First-principles data

crystal; case; functional; remark; In 3d core-level shift (CLS) from the mean In binding energy in the pristine film [eV]
non-crystalline InGaZnO4; "In atom (with a share of the trapped electrons; neighbours O at 2.10, 2.14, 2.17 and 2.38 Å; nearest metal In at 2.80 Å; 2.7 Å from the defect) at interstitial H (charge -1; as a hydroxyl; nearest metals Zn at 2.2 Å, Ga at 2.4 Å, Ga at 2.6 Å, In at 2.7 Å and Ga at 3.1 Å)"; HSE06 ΔSCF on r2SCAN geometries; "not checked against measurements; a learned potential made the glass; the structure isn't a minimum in HSE06; metals trap two of the electrons, and in HSE06 such forms are almost never as stable as charge +1; includes a lasting rearrangement of the glass; without the cell's charged background, about 0.2 eV higher per unit of positive charge"; -0.43